Task: estimate the PBEsol result for Ta [Im-3m].
Answer: average DOS within approximately ±0.4 eV of the Fermi level 1.261 states/eV per atom, polycrystalline shear modulus in the Voigt-Reuss-Hill approximation 65.78 GPa, aggregate Young's modulus Y (VRH) 178.6 GPa, elastic constant C11 284.2 GPa, elastic constant C12 170.2 GPa and elastic constant C44 72.39 GPa
In the lab, it shows a shear modulus of 70.5 GPa (polycrystal, 293 K, technically pure, vacuum-arc melted), a Young's modulus of 190 GPa (bcc, 293 K), a C11 of 267 GPa (bcc), a C12 of 160 GPa (bcc, single crystal) and a C44 of 82.6 GPa (cubic, single crystal, 298 K).